formula; symmetry; case; theory; remark; ω_max(Γ) [1/cm]
Ti4TaCo3; P4/mmm; +0.8% uniaxial strain along [110]; EAM (force field); without LO-TO splitting; 268
ordered CdS0.6Te0.4; Imm2; -; Stillinger-Weber (force field); without LO-TO splitting; 365